When a 2D slab of Mo₃WS₈ is calculated with DFT (PBEsol) (remark: doubtful: the cell and its end members may not have kept one structure), the mixing enthalpy ΔH_mix with respect to MoS₂ and WS₂ in the same 2D structure is -1.564 meV atom⁻¹.

We ran PET-OMAD-S+D3(BJ) (machine-learned potential) on a 2D slab of MoWS₄ (remark: doubtful: the cell and its end members may not have kept one structure) and found that its mixing enthalpy ΔH_mix with respect to MoS₂ and WS₂ in the same 2D structure is -3.648 meV atom⁻¹.